H_i in low-density a-InGaZnO$_4$ (ρ = 5.24 g/cm³), number of atoms: 168, sample index: 3, Fermi level: CBM, reference: ½H$_2$ by DD-PBE0 (remark: a learned potential made the glass; the activation energy is too high, to judge by measurements) → sum of the lowest formation energy and the long-range migration barrier, charge +1 0.62 eV